Q: What does DFT (PBEsol) give for Al3CoTa2 [R-3m] (uniaxially strained by +0.5% along [11-20])?
A: The wavenumber of the lowest-lying optical phonon at the Brillouin zone centre (negative if imaginary) is 103.9 cm^-1.

Task: estimate the SevenNet-0 (machine-learned potential) result for Ni4PdSc [F-43m] (ε = +3% along [110], all other strain components zero).
Answer: wavenumber of the lowest-lying optical phonon at the Brillouin zone centre (negative if imaginary) 79.75 cm^-1

Task: estimate the DFT (PBEsol) result for RaNa4P2 [R-3m] (uniaxially strained by -1% along [1-100]).
Answer: wavenumber of the lowest-lying optical phonon at the Brillouin zone centre (negative if imaginary) 55.72 cm^-1

Task: estimate the rVV10 result for BiSbAs2 [R3m] (uniaxially strained by +1% along [1-100]).
Answer: wavenumber of the lowest-lying optical phonon at the Brillouin zone centre (negative if imaginary) 37.18 cm^-1

Task: estimate the DFT (r2SCAN) result for Rb2Ca2SbBi [P4mm] (using the K2Ca2SbBi cell parameters).
Answer: wavenumber of the lowest-lying optical phonon at the Brillouin zone centre (negative if imaginary) 49.88 cm^-1, average high-frequency dielectric constant 5.737 and long-wavelength refractive index n_∞ averaged over polarisation directions 2.395

Task: estimate the DFT (r2SCAN) result for ScPS2 [Cm].
Answer: wavenumber of the lowest-lying optical phonon at the Brillouin zone centre (negative if imaginary) 94.28 cm^-1, average high-frequency dielectric constant 6.260 and long-wavelength refractive index n_∞ averaged over polarisation directions 2.502

Q: What does SevenNet-l3i5 (machine-learned potential) give for Sc2MgGeO6 [P-3m1] ((0001) in-plane biaxial strain of -0.8%)?
A: The wavenumber of the lowest-lying optical phonon at the Brillouin zone centre (negative if imaginary) is 46.07 cm^-1.

Q: What does DFT (PBEsol) give for SnSi3Ge6 [Cm] (+2.25% shear strain between [010] and [100])?
A: The wavenumber of the lowest-lying optical phonon at the Brillouin zone centre (negative if imaginary) is 62.16 cm^-1.